DFT results

When Gd,F-codoped t-ZrO<sub>2</sub> (P42/nmc) with 6.25% Gd on the cation sublattice and 3.12% F on the anion sublattice (fully relaxed, single Zr<sub>30</sub>Gd<sub>2</sub>O<sub>62</sub>F<sub>2</sub> SQS) is calculated with r2SCAN+rVV10, the CN_eff(Gd) is 7.7, the average bond distance of Gd to its bonded neighbors is 2.335 angstrom, the CN_eff(Zr) is 6.6, the average bond distance of Zr to its bonded neighbors is 2.153 angstrom, the CN_eff(O) is 3.3 and the average bond distance of O to its bonded neighbors is 2.160 angstrom.

We ran r2SCAN+rVV10 on Gd-doped polar orthorhombic Hf<sub>0.5</sub>Zr<sub>0.5</sub>O<sub>2</sub> (Pca2₁) with Gd on 6.25% of cation sites and charge-compensating vacancies on 1.56% of O sites ((001) film, equibiaxial strain +1%, one SQS realization, cell contents Hf<sub>15</sub>Zr<sub>15</sub>Gd<sub>2</sub>O<sub>63</sub>) and found that its CN_eff(Gd) is 6.4, its average bond distance of Gd to its bonded neighbors is 2.303 angstrom, its CN_eff(Hf) is 6.7, its average bond distance of Hf to its bonded neighbors is 2.138 angstrom, its CN_eff(Zr) is 6.5 and its average bond distance of Zr to its bonded neighbors is 2.148 angstrom.

We ran r2SCAN+rVV10 on polar orthorhombic (Pca21) ZrO2 with Gd on 6.25% of the cation sites and compensating vacancies on 1.56% of the O sites ((001) film at +3% biaxial strain, one quasi-random Zr30Gd2O63 cell) and found that its CN_eff(Gd) is 6.9, its average bond distance of Gd to its bonded neighbors is 2.351 angstrom, its CN_eff(Zr) is 6.3, its average bond distance of Zr to its bonded neighbors is 2.153 angstrom, its CN_eff(O) is 3.2 and its average bond distance of O to its bonded neighbors is 2.161 angstrom.

We ran r2SCAN+rVV10 on tetragonal (P42/nmc) HfO2 with Gd on 6.25% of the cation sites and compensating vacancies on 1.56% of the O sites (clamped to the polar phase's (001) plane at +1% biaxial strain, in its own lowest orientation, one quasi-random Hf30Gd2O63 cell) (remark: the tetragonal cell is distorted, and is tetragonal only on average) and found that its CN_eff(Gd) is 6.9, its average bond distance of Gd to its bonded neighbors is 2.303 angstrom, its CN_eff(Hf) is 6.4, its average bond distance of Hf to its bonded neighbors is 2.109 angstrom, its CN_eff(O) is 3.3 and its average bond distance of O to its bonded neighbors is 2.117 angstrom.

When gadolinium-doped tetragonal Hf<sub>0.5</sub>Zr<sub>0.5</sub>O<sub>2</sub> (space group P42/nmc) with Gd on 18.8% of its cation sites and compensating vacancies on 4.69% of its O sites (fully relaxed, single Hf<sub>13</sub>Zr<sub>13</sub>Gd<sub>6</sub>O<sub>61</sub> SQS) is calculated with r2SCAN+rVV10 (remark: the tetragonal cell is distorted, and is tetragonal only on average; nearer to cubic than to tetragonal), the CN_eff(Gd) is 7.4, the average bond distance of Gd to its bonded neighbors is 2.354 angstrom, the CN_eff(Hf) is 6.7, the average bond distance of Hf to its bonded neighbors is 2.136 angstrom, the CN_eff(Zr) is 6.7 and the average bond distance of Zr to its bonded neighbors is 2.157 angstrom.

We ran r2SCAN+rVV10 on P21/c Hf<sub>0.5</sub>Zr<sub>0.5</sub>O<sub>2</sub> co-doped with 6.25% Gd and 3.12% Ti on the cation sublattice, charge-compensated by vacancies on 1.56% of O sites (fully relaxed, single Zr<sub>15</sub>Hf<sub>14</sub>Gd<sub>2</sub>TiO<sub>63</sub> SQS) and found that its CN_eff(Gd) is 6.7, its average bond distance of Gd to its bonded neighbors is 2.287 angstrom, its CN_eff(Hf) is 6.6, its average bond distance of Hf to its bonded neighbors is 2.126 angstrom, its CN_eff(Zr) is 6.6 and its average bond distance of Zr to its bonded neighbors is 2.139 angstrom.

When P21/c HfO<sub>2</sub> co-doped with 12.5% Gd and 6.25% Ce on the cation sublattice, charge-compensated by vacancies on 3.12% of O sites (fully relaxed, single Hf<sub>26</sub>Gd<sub>4</sub>Ce<sub>2</sub>O<sub>62</sub> SQS) is calculated with r2SCAN+rVV10, the CN_eff(Gd) is 6.6, the average bond distance of Gd to its bonded neighbors is 2.306 angstrom, the CN_eff(Hf) is 6.5, the average bond distance of Hf to its bonded neighbors is 2.122 angstrom, the CN_eff(Ce) is 6.6 and the average bond distance of Ce to its bonded neighbors is 2.270 angstrom.

When Gd-doped polar orthorhombic Hf<sub>0.5</sub>Zr<sub>0.5</sub>O<sub>2</sub> (Pca2₁) with Gd on 12.5% of cation sites and charge-compensating vacancies on 3.12% of O sites ((111) film, equibiaxial strain +2%, one SQS realization, cell contents Hf<sub>14</sub>Zr<sub>14</sub>Gd<sub>4</sub>O<sub>62</sub>) is calculated with r2SCAN+rVV10 (remark: the polar phase is strongly distorted), the CN_eff(Gd) is 6.7, the average bond distance of Gd to its bonded neighbors is 2.330 angstrom, the CN_eff(Hf) is 6.4, the average bond distance of Hf to its bonded neighbors is 2.133 angstrom, the CN_eff(Zr) is 6.4 and the average bond distance of Zr to its bonded neighbors is 2.147 angstrom.

We ran r2SCAN+rVV10 on monoclinic ZrO<sub>2</sub> (P21/c) alloyed with Gd and Ta at 6.25% and 6.25% of the metal sites, respectively (fully relaxed, single Zr<sub>28</sub>Gd<sub>2</sub>Ta<sub>2</sub>O<sub>64</sub> SQS) and found that its CN_eff(Gd) is 6.8, its average bond distance of Gd to its bonded neighbors is 2.282 angstrom, its CN_eff(Zr) is 6.7, its average bond distance of Zr to its bonded neighbors is 2.143 angstrom, its CN_eff(Ta) is 6.6 and its average bond distance of Ta to its bonded neighbors is 2.046 angstrom.

When Hf<sub>0.5</sub>Zr<sub>0.5</sub>O<sub>2</sub> (polar orthorhombic, Pca2_1) co-doped with Al on 6.25% and Gd on 6.25% of cation sites, with charge-compensating vacancies on 3.12% of the O sublattice (fully relaxed, single Hf<sub>14</sub>Zr<sub>14</sub>Al<sub>2</sub>Gd<sub>2</sub>O<sub>62</sub> SQS) is calculated with r2SCAN+rVV10, the CN_eff(Gd) is 6.3, the average bond distance of Gd to its bonded neighbors is 2.300 angstrom, the CN_eff(O) is 3.2 and the average bond distance of O to its bonded neighbors is 2.116 angstrom.

We ran r2SCAN+rVV10 on Hf<sub>0.5</sub>Zr<sub>0.5</sub>O<sub>2</sub> (polar orthorhombic, Pca2_1) co-doped with Gd on 6.25% and Si on 3.12% of cation sites, with charge-compensating vacancies on 1.56% of the O sublattice (fully relaxed, single Zr<sub>15</sub>Hf<sub>14</sub>Gd<sub>2</sub>SiO<sub>63</sub> SQS) and found that its CN_eff(Gd) is 6.7, its average bond distance of Gd to its bonded neighbors is 2.292 angstrom, its CN_eff(Hf) is 6.5, its average bond distance of Hf to its bonded neighbors is 2.125 angstrom, its CN_eff(Zr) is 6.5 and its average bond distance of Zr to its bonded neighbors is 2.140 angstrom.

We ran r2SCAN+rVV10 on Gd,F-codoped t-HfO<sub>2</sub> (P42/nmc) with 3.12% Gd on the cation sublattice and 1.56% F on the anion sublattice (fully relaxed, single Hf<sub>31</sub>GdO<sub>63</sub>F SQS) and found that its CN_eff(Gd) is 7.6, its average bond distance of Gd to its bonded neighbors is 2.305 angstrom, its CN_eff(Hf) is 6.5, its average bond distance of Hf to its bonded neighbors is 2.137 angstrom, its CN_eff(O) is 3.3 and its average bond distance of O to its bonded neighbors is 2.140 angstrom.

When gadolinium-doped tetragonal ZrO<sub>2</sub> (space group P42/nmc) with Gd on 12.5% of its cation sites and compensating vacancies on 3.12% of its O sites (fully relaxed, single Zr<sub>28</sub>Gd<sub>4</sub>O<sub>62</sub> SQS) is calculated with r2SCAN+rVV10, the CN_eff(Gd) is 7.8, the average bond distance of Gd to its bonded neighbors is 2.361 angstrom, the CN_eff(Zr) is 6.7, the average bond distance of Zr to its bonded neighbors is 2.153 angstrom, the CN_eff(O) is 3.5 and the average bond distance of O to its bonded neighbors is 2.173 angstrom.

We ran r2SCAN+rVV10 on antipolar orthorhombic (Pbca) Hf0.5Zr0.5O2 with Gd on 6.25% of the cation sites and compensating vacancies on 1.56% of the O sites (stress-free, one quasi-random Hf15Zr15Gd2O63 cell) and found that its CN_eff(Gd) is 6.4, its average bond distance of Gd to its bonded neighbors is 2.291 angstrom, its CN_eff(Hf) is 6.8, its average bond distance of Hf to its bonded neighbors is 2.133 angstrom, its CN_eff(Zr) is 6.7 and its average bond distance of Zr to its bonded neighbors is 2.146 angstrom.

We ran r2SCAN+rVV10 on gadolinium-doped tetragonal HfO<sub>2</sub> (space group P42/nmc) with Gd on 12.5% of its cation sites and compensating vacancies on 3.12% of its O sites (in-plane lattice fixed to the polar phase's (001) plane at -2% biaxial strain, most stable orientation of this phase, one Hf<sub>28</sub>Gd<sub>4</sub>O<sub>62</sub> special quasirandom structure) (remark: the tetragonal cell is distorted, and is tetragonal only on average) and found that its CN_eff(Gd) is 7.7, its average bond distance of Gd to its bonded neighbors is 2.350 angstrom, its CN_eff(Hf) is 6.6, its average bond distance of Hf to its bonded neighbors is 2.122 angstrom, its CN_eff(O) is 3.4 and its average bond distance of O to its bonded neighbors is 2.142 angstrom.

We ran r2SCAN+rVV10 on Gd,Nb co-doped antipolar orthorhombic Pbca Hf<sub>0.5</sub>Zr<sub>0.5</sub>O<sub>2</sub> with 12.5% Gd and 12.5% Nb on the cation sites (fully relaxed, single Hf<sub>12</sub>Zr<sub>12</sub>Gd<sub>4</sub>Nb<sub>4</sub>O<sub>64</sub> SQS) and found that its CN_eff(Gd) is 6.8, its average bond distance of Gd to its bonded neighbors is 2.286 angstrom, its CN_eff(Hf) is 6.8, its average bond distance of Hf to its bonded neighbors is 2.139 angstrom, its CN_eff(Zr) is 6.8 and its average bond distance of Zr to its bonded neighbors is 2.150 angstrom.

We ran r2SCAN+rVV10 on P21/c ZrO<sub>2</sub> co-doped with 12.5% Gd and 6.25% Ce on the cation sublattice, charge-compensated by vacancies on 3.12% of O sites (fully relaxed, single Zr<sub>26</sub>Gd<sub>4</sub>Ce<sub>2</sub>O<sub>62</sub> SQS) and found that its CN_eff(Gd) is 6.7, its average bond distance of Gd to its bonded neighbors is 2.313 angstrom, its CN_eff(Zr) is 6.4, its average bond distance of Zr to its bonded neighbors is 2.137 angstrom, its CN_eff(Ce) is 6.7 and its average bond distance of Ce to its bonded neighbors is 2.274 angstrom.